{"compound": "β-Si3N4", "space_group": "P63/m", "system": "B on Si's site next to Si on N's site, on the N site with 3 Si neighbours at a mean 1.73 Å, net spin 0 μB at charge +2 and 1 μB at charge +1", "method": "HISS", "remark": "such values missed their lab check", "vertical emission energy if radiative (electron capture at charge +2) [eV]": 2.87, "vertical photoionization energy (electron release from charge +1) [eV]": 6.04, "vertical emission energy if radiative (hole capture at charge +1) [eV]": 0.58, "vertical photoionization energy (hole release from charge +2) [eV]": 3.76}
{"compound": "bare TiO2 anatase (101) surface", "system": "C atom (bonded to N and 2 C; C-N 1.36 Å, C-C 1.40 to 1.41 Å) of intact adsorbed benzotriazole, coverage 0.86 per nm²", "method": "PBEsol ΔSCF on r²SCAN+rVV10 geometries", "remark": "not checked against measurements", "core-level C 1s binding-energy shift (relative to C bonded to N and 2 C in gaseous benzotriazole, 1.38, 1.40 and 1.41 Å from its heavy neighbours) [eV]": -0.22}
{"compound": "V_Si near the interface of Al2O3 on the 4H polytype of SiC, (0001) face", "system": "1.4 Å into the 4H-SiC from interface 2, the C face, (000-1), of 4H-SiC against Al2O3, at a site bonded to 4 C", "method": "DFT-r2SCAN", "remark": "one site in one model; a metastable level in HSE06; the defect moves or rebonds away from this site; includes a wider rearrangement of the stack; not converged with the cell's size; the same calculation in HSE06 missed its lab check", "transition level above valence band of 4H-SiC (+2/+1) [eV]": 2.55}
{"compound": "amorphous In-Zn-O with In:Zn = 2:1", "system": "O atom (bonded to 3 In and 1 Zn; 3.68 Å from the defect) at an O vacancy holding one H (charge +1; as H on metal; the missing O was bonded to 3 In; nearest metals In at 2.1 Å, In at 2.2 Å, In at 2.5 Å, Zn at 3.1 Å and Zn at 3.1 Å)", "method": "HSE06 on r²SCAN geometries", "remark": "such values missed their lab check; a learned potential made the glass", "quadrupole coupling C_Q of ¹⁷O [MHz]": 4.08}
{"compound": "SiF4 on bare C-type (bixbyite) In2O3(111)", "system": "coverage 0.56 per nm², reacted: split into SiF3 (on O) and F (on In), 1 Si-F bond opened", "method": "HSE06-D3//r²SCAN+rVV10", "remark": "not checked against measurements; other products may be lower", "reactive adsorption energy from the gas (negative if exothermic) [eV]": -1.87}
{"compound": "monoclinic Ga2O3", "system": "carbon–vacancy defect pair (C_O–Va_O), on the O site with 4 Ga neighbours at a mean 2.01 Å and the O site with 3 Ga neighbours at a mean 1.87 Å, net spin 0 μB at charge +2 and 1 μB at charge +1, in a metastable form at charge +1", "method": "DFT-HSE06", "remark": "one charge is never the lowest (negative U); the host also self-traps holes; such energies were too low in their lab check", "vertical emission energy if radiative (hole capture at charge +1) [eV]": 1.19}
{"compound": "α-cristobalite SiO2(101) surface with 4.9 single silanol groups per nm²", "system": "band of the O-H stretch of weakly hydrogen-bonded OH bonded to Si (the lower in wavenumber of 2 such; 2 modes per cell) at the reacting site before the step O-H* + SiMe3(OEt) → O-SiMe2(OEt)* + CH4, 1.6 nm² cell", "method": "DFT-PBEsol", "remark": "not checked against measurements", "infrared intensity (per cell, field normal to the surface) [km/mol]": 29}
{"compound": "the gas-phase ligand exchange Mo(N(CH3)2)4 + Si2H6 → MoH(N(CH3)2)3 + CH3N(CH3)SiH2SiH3", "method": "PW6B95-D3(BJ)//ωB97X-D3(BJ)", "remark": "not checked against measurements; the saddle lies below the separated products", "activation enthalpy at 298 K (from separated reactants, singlet path) [kJ/mol]": 14.9}
{"compound": "AlN(0001) with a 3:4 ratio of adsorbed F to top-layer Al", "system": "Cl atom (bonded to Al of the surface) of reacted SiMe3Cl (split into C3H9Si (on F) and Cl (on Al)), coverage 1.00 per nm²", "method": "r²SCAN+rVV10", "remark": "the slab has an unscreened polarization field; other products may be lower", "bond length Cl-Al (to the surface) [Å]": 2.14, "height above the adsorbate-free surface's top heavy atom [Å]": 0.3}
{"compound": "clean (100) surface of MgO", "system": "Xe atom (no bond to the surface) of reacted XeF2 (split into Xe (with no bond to the surface) and 2 × F (on Mg)), coverage 0.71 per nm²", "method": "r²SCAN+rVV10", "remark": "other products may be lower", "height above the adsorbate-free surface's top heavy atom [Å]": 3.4}
{"compound": "InGaZnO4", "space_group": "No. 10", "system": "lithium–nitrogen defect pair (Li_Zn–N_O), with its cations ordered, on the O site with 2 Ga + 2 Zn neighbours at a mean 2.03 Å, net spin 1 μB at charge -1 and 0 μB at charge -2", "method": "HISS", "remark": "the pair isn't bound at some charges; such values missed their lab check", "vertical photoionization energy (electron release from charge -2) [eV]": 2.23, "vertical emission energy if radiative (hole capture at charge -2) [eV]": 1.82}
{"compound": "zinc-blende GaP", "space_group": "F-43m", "system": "Si on P's site, charge 0, spin 1/2, about Cs symmetry, nucleus: Si with 4 Ga at 2.36 to 2.45 Å, part of the defect and with the most spin", "method": "DD-PBE0 on HSE06 geometries", "remark": "probably depends on the cell's size; sensitive to the k-mesh; the isotropic part lacks core polarization", "isotropic ²⁹Si hyperfine coupling a [MHz]": -3.40, "axial ²⁹Si hyperfine coupling b (A∥ = a + 2b) [MHz]": -23.7}
{"compound": "single Cl-for-O substitution in an amorphous oxide with cation composition In:Ga:Zn = 5:1:3", "system": "at an O site originally bonded to Zn at 2.10 Å, In at 2.10 Å, In at 2.12 Å, In at 2.33 Å", "method": "HSE06 (relaxed in HSE06)", "remark": "a learned potential made the glass; not checked against measurements; one site in one model; includes a lasting rearrangement of the glass", "Fermi level, counted upwards from the conduction band minimum, at which the ion takes two electrons and parts into a neutral O vacancy and a distant ion (charge +1) [eV]": 0.91}
{"compound": "monoclinic HfO2", "system": "magnesium–tungsten defect pair (Mg_Hf–W_Hf), charge +1, spin 1/2, about C1 symmetry, nucleus: O with 3 Hf at 2.04 to 2.18 Å, 2.75 Å from the atom with the most spin", "method": "r²SCAN on HSE06 geometries", "remark": "this charge is never the stable one", "quadrupole coupling eQVzz/h of ¹⁷O [MHz]": 1.16, "net spin on the atom (in its Voronoi cell) [electrons]": 0.053}
{"compound": "Si", "system": "gold–iron defect pair (Au_Si–Fe_i), charge 0, spin 3/2, about Cs symmetry, nucleus: Si with 3 Si at 2.34 to 2.39 Å, 1 Au at 2.47 Å and 1 Fe at 2.57 Å, 2.57 Å from the atom with the most spin, mean of 2 alike", "method": "PBEsol on HSE06 geometries", "remark": "another electronic state than HSE06's; not a gapped ground state in this method", "net spin on the atom (in its Voronoi cell) [electrons]": 0.030}
{"compound": "GaN", "system": "lithium–scandium defect pair (Li_Ga–Sc_Ga), charge 0, spin 1, about Cs symmetry, nucleus: Li with 4 N at 1.93 to 2.22 Å, part of the defect, 2.22 Å from the atom with the most spin", "method": "DD-PBE0 on HSE06 geometries", "isotropic ⁷Li hyperfine coupling a [MHz]": -6.06, "axial ⁷Li hyperfine coupling b (A∥ = a + 2b) [MHz]": -1.44, "quadrupole coupling eQVzz/h of ⁷Li [MHz]": 0.34, "net spin on the atom (in its Voronoi cell) [electrons]": 0.057}